DFT results

The (010) surface of LiP (P21/c) (9.8 Å film) was studied in r2SCAN+rVV10, where its E_vac − EF equals 4.3 eV.

The (100) surface of MgPt2Al (I4/mmm) (8.2 Å film) was studied in HSE03+SOC, where its E_vac − EF equals 4.5 eV.

Within r2SCAN+rVV10, the (110) facet of Y-Ag-Al compound YAg2Al (Fm-3m) (9.5 Å thick layer) is found to have an E_vac − EF of 3.7 eV.

The (010) facet of MnCoGe (manganese cobalt germanide) (Pnma) (7.4 Å thick layer) was studied in HSEsol, where its E_vac − EF equals 4.7 eV.